Zn3IrRh2Zr3 (space group No. 189) was studied in r2SCAN, where its unscreened Drude plasma frequency ħω_p equals 3.36 eV, its lowest of the three principal unscreened plasma energies equals 2.78 eV, its lowest-energy plasmon equals 14.87 eV, its solar absorptance at zero transmittance equals 41 %, its visible light transmittance of a 10 nm film equals 24 % and its width of the hyperbolic region equals 0.00 eV.
HfTa4Nb2 (space group Ama2) was studied in r2SCAN, where its unscreened Drude plasma frequency ħω_p equals 2.42 eV, its lowest of the three principal unscreened plasma energies equals 2.15 eV, its lowest-energy plasmon equals 20.93 eV, its −Re(ε)/Im(ε) at a wavelength of 633 nm equals 0.33, its solar absorptance at zero transmittance equals 33 % and its visible light transmittance of a 10 nm film equals 17 %.
La8AsTe4S3 (space group No. 166) was studied in r2SCAN+rVV10, where its unscreened Drude plasma frequency ħω_p equals 2.40 eV, its lowest of the three principal unscreened plasma energies equals 1.60 eV, its lowest-energy plasmon equals 1.90 eV, its width of the transparency window above the plasmon equals 0.00 eV, its solar absorptance at zero transmittance equals 54 % and its visible light transmittance of a 10 nm film equals 73 %.
Bi2Pd5Ca (space group No. 71) was studied in r2SCAN, where its unscreened Drude plasma frequency ħω_p equals 3.81 eV, its lowest of the three principal unscreened plasma energies equals 3.08 eV, its lowest-energy plasmon equals 8.54 eV, its −Re(ε)/Im(ε) at a wavelength of 633 nm equals 0.27, its solar absorptance at zero transmittance equals 41 % and its visible light transmittance of a 10 nm film equals 29 %.
Zn2Zr2C (space group No. 166) was studied in r2SCAN, where its unscreened Drude plasma frequency ħω_p equals 3.58 eV, its lowest of the three principal unscreened plasma energies equals 3.13 eV, its lowest-energy plasmon equals 15.76 eV, its −Re(ε)/Im(ε) at a wavelength of 633 nm equals 0.19, its solar absorptance at zero transmittance equals 40 % and its visible light transmittance of a 10 nm film equals 18 %.
Pt5SrSi3 (space group No. 63) was studied in r2SCAN, where its unscreened Drude plasma frequency ħω_p equals 3.29 eV, its lowest of the three principal unscreened plasma energies equals 2.58 eV, its lowest-energy plasmon equals 16.75 eV, its solar absorptance at zero transmittance equals 47 %, its visible light transmittance of a 10 nm film equals 28 % and its width of the hyperbolic region equals 0.00 eV.
Within r2SCAN, ZnAu2 (space group No. 63) is found to have an unscreened Drude plasma frequency ħω_p of 7.55 eV, a lowest of the three principal unscreened plasma energies of 6.88 eV, a −Re(ε)/Im(ε) at a wavelength of 633 nm of 1.8, a solar absorptance at zero transmittance of 22 %, a visible light transmittance of a 10 nm film of 35 % and a width of the hyperbolic region of 0.00 eV.
Mn3CP (space group No. 63) was studied in r2SCAN, where its unscreened Drude plasma frequency ħω_p equals 1.91 eV, its lowest of the three principal unscreened plasma energies equals 1.66 eV, its lowest-energy plasmon equals 21.37 eV, its solar absorptance at zero transmittance equals 45 %, its visible light transmittance of a 10 nm film equals 23 % and its width of the hyperbolic region equals 0.00 eV.
Within r2SCAN, SrIr2GeSi (space group P4/nmm) is found to have an unscreened Drude plasma frequency ħω_p of 3.89 eV, a lowest of the three principal unscreened plasma energies of 1.84 eV, a lowest-energy plasmon of 17.08 eV, a −Re(ε)/Im(ε) at a wavelength of 633 nm of 0.44, a solar absorptance at zero transmittance of 42 % and a visible light transmittance of a 10 nm film of 33 %.
Ga2ScLa (space group No. 225) was studied in r2SCAN, where its unscreened Drude plasma frequency ħω_p equals 4.20 eV, its lowest-energy plasmon equals 13.09 eV, its −Re(ε)/Im(ε) at a wavelength of 633 nm equals 0.18, its solar absorptance at zero transmittance equals 39 %, its visible light transmittance of a 10 nm film equals 20 % and its absorptive part ε_2 of the interband dielectric function averaged from 800 to 2500 nm equals 32.
Within r2SCAN, Ag5MgLa6 (space group No. 71) is found to have an unscreened Drude plasma frequency ħω_p of 3.61 eV, a lowest of the three principal unscreened plasma energies of 3.29 eV, a lowest-energy plasmon of 10.78 eV, a −Re(ε)/Im(ε) at a wavelength of 633 nm of 0.32, a solar absorptance at zero transmittance of 40 % and a visible light transmittance of a 10 nm film of 32 %.
Within r2SCAN, GaAuAgCu (space group No. 216) is found to have an unscreened Drude plasma frequency ħω_p of 8.47 eV, a lowest-energy plasmon of 2.27 eV, a width of the transparency window above the plasmon of 0.00 eV, a −Re(ε)/Im(ε) at a wavelength of 633 nm of 4.6, a solar absorptance at zero transmittance of 22 % and a visible light transmittance of a 10 nm film of 60 %.
Within r2SCAN, Zn9Cu2Zr (space group No. 191) is found to have an unscreened Drude plasma frequency ħω_p of 5.64 eV, a lowest of the three principal unscreened plasma energies of 4.65 eV, a lowest-energy plasmon of 13.16 eV, a −Re(ε)/Im(ε) at a wavelength of 633 nm of 0.07, a solar absorptance at zero transmittance of 32 % and a visible light transmittance of a 10 nm film of 12 %.
Within r2SCAN, LaPt2GaGe (space group P4/nmm) is found to have an unscreened Drude plasma frequency ħω_p of 4.53 eV, a lowest of the three principal unscreened plasma energies of 2.91 eV, a lowest-energy plasmon of 14.15 eV, a −Re(ε)/Im(ε) at a wavelength of 633 nm of 0.16, a solar absorptance at zero transmittance of 41 % and a visible light transmittance of a 10 nm film of 38 %.
Ag6AuGe (space group Amm2) was studied in r2SCAN, where its unscreened Drude plasma frequency ħω_p equals 5.60 eV, its lowest of the three principal unscreened plasma energies equals 4.99 eV, its −Re(ε)/Im(ε) at a wavelength of 633 nm equals 1.2, its solar absorptance at zero transmittance equals 23 %, its visible light transmittance of a 10 nm film equals 28 % and its width of the hyperbolic region equals 0.00 eV.
Al2IrV (space group No. 123) was studied in r2SCAN, where its unscreened Drude plasma frequency ħω_p equals 2.75 eV, its lowest of the three principal unscreened plasma energies equals 2.04 eV, its lowest-energy plasmon equals 21.66 eV, its solar absorptance at zero transmittance equals 47 %, its visible light transmittance of a 10 nm film equals 21 % and its width of the hyperbolic region equals 0.04 eV.